DFT results

r2SCAN+D3(BJ) gives ScTaO4 in C2/m a m_e* of 0.94 m₀.
PBEsol gives CaBa3Te4 in Cmmm a direction-averaged hole mass m_h (harmonic mean) of 0.345 m₀, a Voigt–Reuss–Hill shear modulus of 18.85 GPa, a Hill Young's modulus E_H of 47.67 GPa, a Poisson's ratio (Voigt–Reuss–Hill average) of 0.265 and an aggregate compressional wave velocity V_P of 3.398 km s⁻¹.
WC gives Al2Te3 in I41md a theoretical band-gap energy of 1.6 eV. Experimentally, Al2Te3 (hexagonal, P63mc) has a band gap of 2.3 eV.
PET-OMat-S (machine-learned potential) gives MoAgNi2 in I4/mmm a bulk modulus of 194 GPa.
PET-OMAD-S (machine-learned potential) predicts that Al3N2As in P3m1 has a mean atomic volume of 14 Å^3/atom.
BEEF-vdW predicts that CuLaC2 in Amm2 (remark: doubtful: it includes the strain energy of another functional's geometry) has a formation energy per atom of 0.0 eV/atom.
SevenNet-l3i5 (machine-learned potential) predicts that RuMo3 in Immm has a formation energy per atom of 0.1 eV/atom.
r²SCAN predicts that TiSc2N3 in P-3m1 has a basal-plane resistivity due to electron-phonon scattering at room temperature of 19.76 μΩ cm, a phonon-limited electrical resistivity ρ_c at room temperature of 42.63 μΩ cm, an electron-phonon coupling constant λ of 0.387 and a conduction-electron mean free path at room temperature of 6.848 nm.